Calculations on molybdenum vanadium platinum selenide (MoVPt2Se8) (P2, #3) with r2SCAN+rVV10 (remark: doubtful) yield an energy of formation of -0.53 eV per atom.